DFT results

Compound	Symmetry	System	Method	Remark	Result
trigonal Ga3Al5N7Sb	P3m1, #156	-	r2SCAN+D3(BJ)	doubtful: it includes the strain energy of another functional's geometry	enthalpy of formation -1.1 eV/atom
Ca2Ir3Sn	R-3m	-	r2SCAN meta-GGA	-	enthalpy of formation -0.5 eV/atom
tetragonal CdZn4O5	I4/mmm, #139	+1% biaxial strain in the (001) plane	DFT (PBEsol)	-	E(ε) − E(0) 1.247 meV atom⁻¹; average in-plane normal stress (+ tensile, − compressive) 1.967 GPa
rhombohedral Sr3FeRuO8	R3m, #160	-	PET-OMat-S (machine-learned potential)	without LO-TO splitting	highest-frequency Γ mode without LO–TO splitting 836 cm⁻¹
CaH2	Fm-3m	started as fluorite	r2SCAN meta-GGA	-	computed band gap E_g 0.6 eV
orthorhombic MgCdZn2O4	Cmmm, #65	-	DFT (PBEsol)	-	m_e* 0.19 m_0
cubic IrTi7	Fm-3m, #225	-	SevenNet-l3i5 (machine-learned potential)	-	mean atomic volume 17 Å³ per atom
tetragonal Mn5Ga2Sn	I-4m2, #119	-	DFT (PBEsol)	not the ground state	density ρ 8.372 g/cm3; avg. NN distance r_NN 2.568 Å; cell length a 3.867 Å; c-axis lattice parameter 14.13 Å; ⟨d⟩ from the Sn site to its 12 NNs 2.699 Å
monoclinic tungsten(VI) sulfide (WS3)	P21/c, #14	-	HSE06 hybrid DFT	-	computed band gap E_g 1.5 eV
monoclinic Na2Nb2SeS5	Cm, #8	-	r2SCAN meta-GGA	-	computed band gap E_g 0.0 eV
rhombohedral TaV3O8	R-3, #148	on the lattice of TaIr3O8	r2SCAN meta-GGA	-	c13 169.2 GPa; c33 266.8 GPa; c44 55.01 GPa; largest on-site spin moment 1.267 μB; Poisson's ratio (Hill) 0.397; polycrystalline longitudinal sound velocity 6.643 km/s
InSbF6	C2/m	-3% uniaxial strain along [100]	DFT (PBEsol)	-	E(ε) − E(0) 1.704 meV atom⁻¹; uniaxial stress (+ tensile, − compressive) -0.529 GPa
HfNiCuAl	P-3m1	-	vdW-DF2	-	density of states within about 0.2 eV of the Fermi energy 0.486 states/eV per atom
orthorhombic LiSr2AgP2	Pmma, #51	-	GW (G0W0 from r2SCAN)	-	computed band gap E_g 1.2 eV
tetragonal Ir4HgAl3	P4/mmm, #123	on the lattice of Ir4HgGa3	DFT (PBEsol)	-	computed band gap E_g 0.0 eV
cubic Ti3Sn	Pm-3m, #221	+2.25% shear strain between [110] and [001]	AM05	doubtful	average Fermi velocity 1.894 10⁵ m/s
rhombohedral palladium monoselenide (PdSe)	R-3m, #166	on the lattice of PtSe	r2SCAN+rVV10	-	c13 38.29 GPa; c33 59.00 GPa; c44 16.32 GPa; Poisson's ratio (Hill) 0.364
Fe3N	P6322	spins parallel	r2SCAN meta-GGA	-	computed band gap E_g 0.0 eV
orthorhombic Sn4CSi3	Amm2, #38	-1% biaxial strain in the (001) plane	OFR2	-	density of states within about 0.2 eV of the Fermi energy 0.089 states/eV per atom
orthorhombic Ta2CoIrGe2	Pmc21, #26	-	r2SCAN meta-GGA	-	mean atomic volume 15 Å³ per atom
Pb2ZrTiO6	P4/mmm	-	SevenNet-0+D3(BJ) (machine-learned potential)	-	enthalpy of formation -2.4 eV/atom
MoRu3Ge4	R3	-	HSE06 hybrid DFT	-	computed band gap E_g 0.0 eV
tetragonal Au5AgSb	P4/mmm, #123	-	vdW-DF	-	frequency of the lowest Γ-point optical mode (negative values denote imaginary frequencies) 45.09 cm⁻¹
trigonal Zn3SiGe2C3S3	P31c, #159	-	DFT-LDA	doubtful: it includes the strain energy of another functional's geometry	enthalpy of formation -0.1 eV/atom